Compound, Symmetry, Case, Functional, Remark, Work function [eV]
tetragonal NiPt₂Co₂Fe₅(110) surface, P4mm, 3.8 Å film, hybrid DFT (HSE06), doubtful, 4.4
orthorhombic Rh₂Si(001) surface, Pnma, 11.1 Å film, HSEsol, -, 4.8
monoclinic Cu₃Ag₄(110) surface, C2/m, 10.9 Å film, TM, -, 4.3
trigonal NiCo(10-11) surface, P-3m1, 6.2 Å film, DFT (r2SCAN), -, 4.4
WMoIrAg, -, "(001) film, about 10 Å thick (on the ordered crystal's own axes), with Nb for the outermost Mo", DFT (LDA), -, 4.0
cubic SnRu(110) surface, Pm-3m, 13.6 Å film, vdW-DF3-opt1, doubtful, 4.8
rhombohedral Au₂MgCa(11-20) surface, R-3m, 9.3 Å film, r2SCAN+SOC, -, 3.7
orthorhombic AgAuCa₄N₂(010) surface, Amm2, 8.8 Å film, DFT-PBEsol, -, 3.1
orthorhombic TaTi(100) surface, Cmmm, 9.3 Å film, DFT (r2SCAN), -, 4.7
fluorite-type Sn₂Pt(110) surface, -, 9.1 Å film, HSE12s+SOC, -, 4.5
orthorhombic Ga₅NiPdSr(010) surface, Imm2, 14.2 Å film, DFT-PBEsol, -, 4.0
orthorhombic Ag₂Au₆Ge(010) surface, Cmmm, 21.1 Å film, DFT (r2SCAN), -, 4.9
double perovskite CoFeLa₂O₆(11-20) surface, R-3, 8.2 Å film, AM05, -, 4.7
NpSi, Cmcm, "(001) surface, 10.2 Å film", hybrid DFT (HSE06), -, 4.0
lautite (CuAsS), Pnma, "(110) surface, 7.1 Å film", DFT (r2SCAN), -, 4.9
trigonal In₆Pd₂Rh(11-20) surface, P-3m1, 6.7 Å film, hybrid DFT (HSE06), -, 4.3